Computed values

r²SCAN gives the (11-21) surface of ScPtP (P-62m, no. 189) a surface energy of 1.1 J/m2. r²SCAN gives TaW (Fd-3m, no. 227) a shear modulus of 75 GPa and a Young's modulus of 206 GPa. r²SCAN gives BiIn2O3F3 (P2/c) a volume of 14 Å³/atom. the study of adsorption in HSE06 (starting from r2SCAN's structures) predicts that the (112) surface of NiB (P4_2/nmc, no. 137) has an adsorption energy of H by HSE06 of -0.49 eV, an adsorption energy of CO by HSE06 of -1.17 eV and an adsorption energy of H less that of CO by HSE06 of 0.68 eV. r²SCAN gives CoNi12Ga2Sb (P4/mmm) a shear modulus of 96 GPa and a Young's modulus of 249 GPa. r²SCAN gives PbGe7O16 (P1, no. 1) a volume of 15 Å³/atom. r²SCAN predicts that BaLaY2Pt4 (Pmmn, no. 59) has a volume of 25 Å³/atom. GGA-PBEsol predicts that Hf3TeSe (I4mm, no. 107) has a bulk modulus of 72 GPa. r2SCAN+U gives FeMoO4 (P2/c, no. 13) a volume of 11 Å³/atom. HSE predicts that BaZrTeO6 (P312, no. 149) has a calculated band gap of 4.4 eV. r²SCAN gives HgZrO3 (R-3c) a volume of 13 Å³/atom. r²SCAN predicts that MoGe2 (P6_222, no. 180) has a bulk modulus of 177 GPa.